Calculated properties

Formula  Space group  Functional  Result
C22H30O4S2Si2  P-1, triclinic  r2SCAN+rVV10  Vzz at the Si nucleus 4.10 ×10²¹ V/m²; EFG asymmetry parameter η at the Si site 0.13; Vzz at the S nucleus -1.79 ×10²¹ V/m²; EFG asymmetry parameter η at the S site 0.59; S quadrupolar coupling magnitude 3.01 MHz; highest-frequency S NQR line 1.59 MHz
Ag2GaS3  Cc, monoclinic  r²SCAN  Vzz at the Ga nucleus -2.55 ×10²¹ V/m²; EFG asymmetry parameter η at the Ga site 0.72; Ga quadrupolar coupling magnitude 10.5 MHz; highest-frequency Ga NQR line 5.71 MHz
B2Co5Ti3  P4/mbm, tetragonal  r²SCAN  Vzz at the B nucleus -0.18 ×10²¹ V/m²; EFG asymmetry parameter η at the B site 0.31; B quadrupolar coupling magnitude 0.180 MHz; highest-frequency B NQR line 0.091 MHz
ordered Mg0.5Cd0.5Te  P-4m2, tetragonal  r2SCAN+rVV10  Vzz at the Te nucleus -9.60 ×10²¹ V/m²; EFG asymmetry parameter η at the Te site 0.94
C13H13NO6  P-1, triclinic  r2SCAN+rVV10  Vzz at the N nucleus -2.56 ×10²¹ V/m²; EFG asymmetry parameter η at the N site 0.11; N quadrupolar coupling magnitude 1.27 MHz; highest-frequency N NQR line 0.987 MHz
YPdGa4  Cmcm  r²SCAN  Vzz at the Y nucleus 4.59 ×10²¹ V/m²; EFG asymmetry parameter η at the Y site 0.33; Vzz at the Pd nucleus 2.32 ×10²¹ V/m²; EFG asymmetry parameter η at the Pd site 0.58; Pd quadrupolar coupling magnitude 37.0 MHz; highest-frequency Pd NQR line 10.5 MHz
scheelite LuO4V  -  r²SCAN  Vzz at the Lu nucleus -6.83 ×10²¹ V/m²; EFG asymmetry parameter η at the Lu site 0.00; Lu quadrupolar coupling magnitude 576 MHz; highest-frequency Lu NQR line 123 MHz; Vzz at the V nucleus 5.57 ×10²¹ V/m²; EFG asymmetry parameter η at the V site 0.00
GeNRu2Sr2  Immm, orthorhombic  r²SCAN  Vzz at the Sr nucleus -5.81 ×10²¹ V/m²; EFG asymmetry parameter η at the Sr site 0.11; Sr quadrupolar coupling magnitude 42.8 MHz; highest-frequency Sr NQR line 7.13 MHz; Vzz at the Ru nucleus -14.5 ×10²¹ V/m²; EFG asymmetry parameter η at the Ru site 0.50